DFT results

C14H12Br2O6Zn (C2/c, monoclinic) / r²SCAN+rVV10 / energy above hull 201 meV/atom / cohesive energy 4.94 eV/atom / density 2.21 g/cm³